DFT results

With DFT-r2SCAN, we obtain for YSb3Te6 (space group R3m) a theoretical density of 5.90 g/cm^3, a formation energy ΔE_cp relative to the most competing phases of 15 meV atom⁻¹ and a crystal binding energy relative to isolated atoms of 3.04 eV atom⁻¹.